Task: estimate the PBE0-D3(BJ) result for gaseous Sb(NMe2)3.
Answer: shortest Sb-N distance (centre to ligand) 2.022 Å, longest Sb-N distance (centre to ligand) 2.039 Å, intrinsic atomic orbital charge on the central Sb 1.10 e and Bader charge on the central Sb 1.61 e